Calculated properties

According to DFT (r2SCAN), Sc3CaN4 [#221] (remark: the magnetic order is undecided) has a total magnetic moment per atom of 0.1 μB per atom. At the a learned potential, quasi-harmonic to first order, on a structure that the potential relaxed and DFT didn't level, V2Zr3Ge3B [#193] shows a direction-averaged linear CTE at room temperature (MLIP) of 7.3 10⁻⁶/K, a mean linear thermal expansion coefficient from 300 to 1000 K predicted by a machine-learning potential of 7.9 10⁻⁶/K, a Grüneisen parameter γ at room temperature (MLIP) of 1.47, an α_V K_T (300 K, ML potential) of 3.43 MPa/K, an axial thermal expansivity along a at room temperature using a machine-learned force field of 7.4 10⁻⁶/K and a b-axis CTE at room temperature (ML potential) of 7.4 10⁻⁶/K.